Relaxed structures from a DFT study of these cases:
- the reaction YCl3(NMe3)* + NMe3(g) → YCl3(NMe3)2* at a top Y atom (originally bonded to 5 O) on bare bixbyite Y2O3(111)
- the reaction YCl3(NMe3)2* + 3 H* (on O) → Y vacancy holding 3 H + YCl3(NMe3)2(g) at a top Y atom (originally bonded to 5 O) on bare bixbyite Y2O3(111)
- the reaction Y* + 3 HCl(g) + 2 NMe3(g) → Y vacancy holding 3 H + YCl3(NMe3)2(g) at a top Y atom (originally bonded to 5 O) on bare bixbyite Y2O3(111)
- the etch reaction 1/2 Y2O3(s) + 3 HCl(g) + 2 NMe3(g) → YCl3(NMe3)2(g) + 1.5 H2O(g) of bulk Y2O3 (Ia-3)
- a top Y atom (originally bonded to 5 O) carrying 3 Cl and 1 NMe3 (the surface has 3 H on its O atoms) on bare bixbyite Y2O3(111)
- a top Y atom (originally bonded to 5 O) carrying 3 Cl and 2 NMe3 (the surface has 3 H on its O atoms) on bare bixbyite Y2O3(111)

They can include metastable forms and reference structures, such as a clean host or a free molecule. Learned potentials proposed many of the starting structures, and made any amorphous part.

A slab (C6Cl3H21N2O72Y48), relaxed in r2SCAN+rVV10 with the first 40 atoms held:
152
Lattice="14.9658 0 0 -7.4829 12.9608 0 0 0 27.5" pbc="T T F"
O -0.028 6.558 6
O -1.793 9.699 6
O 1.81 9.658 6
O 3.585 6.307 6.317
O -3.818 6.697 6.316
O 0.222 12.912 6.317
O 9.199 3.11 6.449
O 7.665 6.412 6.45
O 10.955 0.029 6.457
O 5.573 3.434 6.451
O 2.027 3.454 6.459
O 9.457 9.473 6.458
Y -0.003 8.639 6.75
Y 7.278 2.026 6.811
Y 9.565 5.29 6.811
Y 5.596 5.64 6.811
Y -1.866 5.791 6.893
Y 3.394 8.45 6.894
Y -1.538 11.675 6.894
Y 11.103 2.109 7.04
Y 3.754 2.286 7.041
Y 1.62 5.534 7.039
Y 7.582 8.562 7.041
Y -3.504 8.785 7.039
Y 1.873 11.597 7.039
Y 0.318 2.337 7.259
Y -5.621 11.512 7.259
Y 5.294 12.068 7.259
O 1.976 0.774 7.368
O 13.301 1.325 7.368
O 7.161 10.857 7.368
O 5.379 0.816 7.641
O 11.563 4.25 7.64
O 5.496 7.889 7.642
O -0.355 4.382 7.806
O 3.86 10.463 7.805
O -3.515 11.071 7.805
O -1.696 7.598 8.076
O 1.743 7.694 8.076
O -0.058 10.624 8.076
O 7.532 2.267 8.986
O 5.66 5.269 8.969
O 9.193 5.424 8.953
O 11.02 1.906 9.225
O 3.628 2.469 9.222
O 7.819 8.574 9.203
O -4.058 8.655 9.348
O 2.009 5.13 9.362
O -5.807 11.652 9.438
O 2.046 12.143 9.371
O 0.262 2.116 9.466
O 5.522 12.168 9.466
Y 2.134 0.873 9.83
Y 5.618 1.297 9.844
Y 10.97 4.165 9.813
Y 5.849 7.444 9.793
Y 7.178 10.661 9.835
Y 13.083 1.399 9.897
Y 7.498 4.288 10.015
Y 0.007 4.357 9.985
Y -3.745 10.788 10.027
Y 3.718 10.779 9.992
Y 3.956 4.465 10.199
Y 1.854 7.271 10.211
Y 9.374 7.296 10.179
Y -2.13 7.763 10.177
Y 0.299 10.93 10.213
Y 9.129 1.229 10.333
O -0.251 6.544 10.608
O 2 9.458 10.639
O -1.727 9.94 10.591
O -1.998 3.546 10.712
O 5.469 9.443 10.662
O -3.46 12.938 10.707
O 11.334 6.157 10.786
O 3.979 6.722 10.824
O 7.19 0.05 10.905
O 9.263 3.437 11.001
O 7.391 6.36 11.05
O 5.742 3.224 11.07
O 1.638 1.035 11.961
O 7.552 10.963 11.979
O 12.96 1.075 12.149
O 3.717 11.047 12.185
O 0.285 4.278 12.276
O -3.988 10.506 12.261
O 9.561 0.7 12.385
O 3.367 4.354 12.391
O 9.56 7.807 12.357
O -1.999 7.769 12.524
O 0.23 10.593 12.522
H 9.33 4.391 12.593
O 1.695 7.321 12.636
Y -0.252 6.416 12.806
Y -1.875 10.019 12.812
Y -1.503 3.154 12.876
Y 11.188 6.482 12.928
Y 2.182 9.603 12.906
Y 3.843 6.53 12.982
Y 5.638 9.928 12.964
Y -3.939 12.774 13.007
Y 1.88 2.815 13.127
Y 0.135 12.784 13.136
Y 5.336 3.333 13.2
Y 7.648 6.591 13.18
Y 9.038 9.906 13.2
O 9.416 5.082 13.297
Y 3.867 12.819 13.277
Y 7.442 12.922 13.286
H 7.99 2.435 13.362
O 5.752 5.491 13.579
O 4.023 8.579 13.591
O -1.927 12.077 13.572
O 7.155 2.045 13.661
O 7.269 8.632 13.703
O 3.774 1.925 13.751
O -2.031 5.139 13.95
O -5.718 11.923 14.038
O -0.028 2.105 14.054
O 5.691 11.851 14.055
H 10.99 3.261 14.203
O 2.05 11.703 14.408
H 0.753 4.454 14.724
H 12.25 2.148 14.941
C 11.283 2.661 15.072
H 10.499 1.894 15.203
H 1.492 5.966 15.332
Cl -0.452 7.808 15.322
H 2.02 11.5 15.347
Cl -4.042 7.434 15.502
H 9.739 4.664 15.599
C 1.245 4.931 15.577
H 2.172 4.386 15.821
Y -2.042 5.717 16.038
H -0.234 2.909 16.283
N 11.373 3.51 16.264
C 10.042 4.118 16.491
H 9.299 3.333 16.687
N 0.309 4.907 16.706
C 0.113 3.507 17.131
H 12.63 2.119 17.236
C 11.689 2.64 17.413
H 10.095 4.785 17.351
H 10.897 1.892 17.547
H 1.06 3.075 17.479
H 1.012 6.719 17.513
C 0.892 5.681 17.82
H -0.601 3.489 17.954
H 1.87 5.264 18.094
H 11.771 3.247 18.312
Cl -2.47 5.79 18.556
H 0.221 5.637 18.675

A slab (C6Cl3H21N2O72Y48), relaxed in r2SCAN+rVV10 with the first 40 atoms held:
152
Lattice="14.9658 0 0 -7.4829 12.9608 0 0 0 27.5" pbc="T T F"
O -0.028 6.558 6
O -1.793 9.699 6
O 1.81 9.658 6
O 3.585 6.307 6.317
O -3.818 6.697 6.316
O 0.222 12.912 6.317
O 9.199 3.11 6.449
O 7.665 6.412 6.45
O 10.955 0.029 6.457
O 5.573 3.434 6.451
O 2.027 3.454 6.459
O 9.457 9.473 6.458
Y -0.003 8.639 6.75
Y 7.278 2.026 6.811
Y 9.565 5.29 6.811
Y 5.596 5.64 6.811
Y -1.866 5.791 6.893
Y 3.394 8.45 6.894
Y -1.538 11.675 6.894
Y 11.103 2.109 7.04
Y 3.754 2.286 7.041
Y 1.62 5.534 7.039
Y 7.582 8.562 7.041
Y -3.504 8.785 7.039
Y 1.873 11.597 7.039
Y 0.318 2.337 7.259
Y -5.621 11.512 7.259
Y 5.294 12.068 7.259
O 1.976 0.774 7.368
O 13.301 1.325 7.368
O 7.161 10.857 7.368
O 5.379 0.816 7.641
O 11.563 4.25 7.64
O 5.496 7.889 7.642
O -0.355 4.382 7.806
O 3.86 10.463 7.805
O -3.515 11.071 7.805
O -1.696 7.598 8.076
O 1.743 7.694 8.076
O -0.058 10.624 8.076
O 7.563 2.303 8.991
O 5.685 5.276 8.979
O 9.207 5.379 8.992
O 10.992 1.935 9.217
O 3.642 2.473 9.217
O 7.82 8.556 9.217
O 1.989 5.14 9.339
O 2.041 12.136 9.326
O -4.05 8.647 9.37
O -5.801 11.665 9.446
O 5.522 12.162 9.446
O 0.256 2.094 9.455
Y 5.606 1.307 9.838
Y 11.05 4.183 9.778
Y 5.824 7.447 9.848
Y 7.18 10.663 9.826
Y 2.127 0.903 9.897
Y 13.097 1.391 9.894
Y 0.001 4.332 9.998
Y 7.437 4.343 10.005
Y -3.755 10.8 10.016
Y 3.742 10.782 9.992
Y 9.125 1.14 10.232
Y 3.915 4.496 10.167
Y 1.821 7.284 10.227
Y 9.371 7.298 10.238
Y -2.098 7.753 10.195
Y 0.305 10.909 10.181
O 2.004 9.494 10.581
O -1.718 9.927 10.573
O -2.021 3.515 10.675
O -0.287 6.496 10.659
O 5.472 9.452 10.659
O -3.441 12.952 10.71
O 11.355 6.163 10.801
O 3.92 6.724 10.848
O 7.192 0.042 10.876
O 5.795 3.21 11.085
O 9.284 3.434 11.108
O 7.407 6.342 11.108
O 1.7 1.095 12.031
O 7.55 10.983 11.956
O 13.009 1.02 12.095
H 9.337 3.294 12.061
O 0.285 4.168 12.192
O -3.975 10.556 12.249
O 3.738 11.074 12.171
O 9.579 0.676 12.268
O 3.386 4.308 12.269
O 9.589 7.807 12.41
O 1.601 7.483 12.548
O 0.243 10.629 12.497
O -1.936 7.843 12.75
Y 2.212 9.63 12.849
Y -1.888 10.084 12.757
Y -1.535 3.113 12.929
Y -0.178 6.232 12.893
Y -3.678 6.426 12.941
Y 5.621 9.933 12.977
Y -3.954 12.871 13.024
Y 3.605 6.484 13.111
Y 9.029 9.948 13.144
Y 0.217 12.721 13.074
Y 5.216 3.474 13.151
Y 14.947 0.005 13.297
Y 1.837 2.982 13.32
Y 7.62 6.627 13.321
Y 3.919 12.886 13.277
O -2.046 5.128 13.627
O 5.643 5.576 13.552
O 3.99 8.57 13.591
O -1.868 12.165 13.561
O 7.286 8.681 13.731
O 3.799 1.998 13.824
O 9.514 5.315 13.842
O -5.688 11.926 14.044
O 5.7 11.851 14.043
O -0.027 2.086 14.08
Cl 7.647 2.494 14.155
O 1.77 5.289 14.354
O 2.032 11.729 14.376
Cl 11.365 2.296 14.949
H 1.703 5.362 15.31
H -2.856 6.465 15.297
H 2.067 11.564 15.321
Y 9.445 4.135 15.477
H 10.545 7.189 15.89
H -2.043 4.546 16.045
H 8.392 0.682 16.175
C -3.474 6.717 16.164
Cl 7.738 5.842 16.405
H 6.504 2.102 16.587
H -2.897 7.421 16.78
N 11.239 5.469 16.908
H 9.914 0.947 17.036
C -2.442 4.751 17.038
C 8.83 1.025 17.111
N 8.44 2.421 17.349
C 6.976 2.495 17.485
H 6.675 3.533 17.619
H 12.372 3.808 17.564
H -1.723 5.36 17.604
H 8.477 0.379 17.928
C 10.76 5.846 18.25
H 9.79 6.335 18.171
H 6.644 1.901 18.349
H 10.135 2.825 18.525
C 9.045 2.869 18.604
H -3.489 6.529 18.725
H 8.729 3.891 18.813
H 10.672 4.961 18.875
H 8.74 2.231 19.446

A slab (C6Cl3H21N2O72Y48), relaxed in r2SCAN+rVV10 with the first 40 atoms held:
152
Lattice="14.9658 0 0 -7.4829 12.9608 0 0 0 27.5" pbc="T T F"
O -0.028 6.558 6
O -1.793 9.699 6
O 1.81 9.658 6
O 3.585 6.307 6.317
O -3.818 6.697 6.316
O 0.222 12.912 6.317
O 9.199 3.11 6.449
O 7.665 6.412 6.45
O 10.955 0.029 6.457
O 5.573 3.434 6.451
O 2.027 3.454 6.459
O 9.457 9.473 6.458
Y -0.003 8.639 6.75
Y 7.278 2.026 6.811
Y 9.565 5.29 6.811
Y 5.596 5.64 6.811
Y -1.866 5.791 6.893
Y 3.394 8.45 6.894
Y -1.538 11.675 6.894
Y 11.103 2.109 7.04
Y 3.754 2.286 7.041
Y 1.62 5.534 7.039
Y 7.582 8.562 7.041
Y -3.504 8.785 7.039
Y 1.873 11.597 7.039
Y 0.318 2.337 7.259
Y -5.621 11.512 7.259
Y 5.294 12.068 7.259
O 1.976 0.774 7.368
O 13.301 1.325 7.368
O 7.161 10.857 7.368
O 5.379 0.816 7.641
O 11.563 4.25 7.64
O 5.496 7.889 7.642
O -0.355 4.382 7.806
O 3.86 10.463 7.805
O -3.515 11.071 7.805
O -1.696 7.598 8.076
O 1.743 7.694 8.076
O -0.058 10.624 8.076
O 7.563 2.303 8.991
O 5.685 5.276 8.979
O 9.207 5.379 8.993
O 10.992 1.935 9.217
O 3.642 2.473 9.217
O 7.82 8.556 9.217
O 1.989 5.14 9.339
O 2.041 12.136 9.326
O -4.05 8.647 9.37
O -5.801 11.665 9.445
O 5.522 12.162 9.446
O 0.255 2.094 9.455
Y 5.606 1.307 9.837
Y 11.049 4.183 9.778
Y 5.823 7.447 9.848
Y 7.18 10.662 9.826
Y 2.126 0.903 9.897
Y 13.096 1.391 9.894
Y 0 4.332 9.998
Y 7.436 4.343 10.006
Y -3.756 10.8 10.016
Y 3.742 10.782 9.992
Y 9.125 1.14 10.231
Y 3.914 4.496 10.166
Y 1.821 7.284 10.227
Y 9.371 7.298 10.239
Y -2.099 7.752 10.195
Y 0.304 10.909 10.18
O 2.004 9.494 10.582
O -1.718 9.927 10.573
O -2.022 3.515 10.675
O -0.288 6.496 10.659
O 5.472 9.452 10.659
O -3.441 12.952 10.71
O 11.355 6.163 10.802
O 3.92 6.724 10.848
O 7.192 0.042 10.875
O 5.794 3.211 11.084
O 9.284 3.434 11.108
O 7.407 6.342 11.109
O 1.699 1.095 12.031
O 7.55 10.983 11.956
O 13.008 1.02 12.096
H 9.336 3.292 12.061
O 0.283 4.168 12.192
O -3.975 10.557 12.249
O 3.737 11.074 12.171
O 9.579 0.676 12.268
O 3.385 4.308 12.268
O 9.589 7.807 12.411
O 1.6 7.483 12.548
O 0.243 10.63 12.497
O -1.936 7.843 12.751
Y 2.212 9.63 12.849
Y -1.888 10.084 12.757
Y -1.537 3.112 12.93
Y -0.179 6.232 12.894
Y -3.678 6.426 12.942
Y 5.62 9.933 12.976
Y -3.954 12.871 13.024
Y 5.214 3.474 13.149
Y 3.604 6.484 13.111
Y 9.029 9.948 13.145
Y 0.217 12.721 13.074
Y 14.946 0.005 13.298
Y 1.836 2.982 13.32
Y 7.62 6.627 13.322
Y 3.918 12.886 13.278
O -2.047 5.128 13.628
O 5.642 5.575 13.552
O 3.99 8.57 13.59
O -1.868 12.165 13.562
O 7.285 8.681 13.73
O 3.798 1.998 13.826
O 9.514 5.316 13.843
O -5.688 11.926 14.044
O 5.7 11.851 14.042
O -0.029 2.086 14.081
Cl 7.648 2.497 14.147
O 1.769 5.288 14.354
O 2.032 11.73 14.376
Cl 11.358 2.293 14.951
H 1.702 5.362 15.31
H -2.858 6.454 15.307
H 2.065 11.567 15.322
Y 9.441 4.136 15.479
H 10.547 7.179 15.907
H -2.044 4.531 16.048
H 8.355 0.692 16.181
C -3.472 6.704 16.177
Cl 7.742 5.854 16.404
H 6.474 2.125 16.564
H -2.892 7.403 16.795
N 11.238 5.453 16.915
C -2.444 4.731 17.042
C 8.789 1.038 17.118
H 9.873 0.954 17.05
N 8.404 2.436 17.347
C 6.938 2.517 17.466
H 6.641 3.557 17.596
H 12.367 3.785 17.561
H -1.725 5.334 17.613
H 8.427 0.396 17.935
H 9.792 6.316 18.184
H 6.593 1.927 18.327
C 10.761 5.825 18.259
H 10.085 2.83 18.545
C 8.995 2.885 18.608
H -3.486 6.504 18.736
H 8.686 3.912 18.807
H 10.671 4.938 18.88
H 8.673 2.254 19.449

A molecule (C6Cl3H18N2Y), relaxed in r2SCAN+rVV10:
30
C6Cl3H18N2Y
Y 0 -0.001 -0.001
Cl -0.452 -0.302 -2.448
Cl -0.998 -1.591 1.66
Cl 1.448 1.89 0.782
N 2.011 -1.462 -0.191
C 2.655 -1.579 1.128
C 1.603 -2.797 -0.662
C 2.957 -0.867 -1.151
H 1.951 -2.016 1.836
H 2.948 -0.589 1.477
H 3.546 -2.218 1.066
H 0.898 -3.231 0.046
H 2.477 -3.456 -0.75
H 1.124 -2.706 -1.637
H 2.476 -0.778 -2.124
H 3.852 -1.496 -1.248
H 3.252 0.122 -0.803
N -2.012 1.462 0.191
C -2.156 1.912 1.586
C -3.208 0.702 -0.209
C -1.851 2.631 -0.69
H -2.272 1.044 2.236
H -3.035 2.56 1.691
H -1.266 2.466 1.882
H -4.106 1.329 -0.128
H -3.319 -0.167 0.439
H -3.097 0.369 -1.241
H -2.728 3.287 -0.621
H -1.737 2.295 -1.72
H -0.963 3.188 -0.394
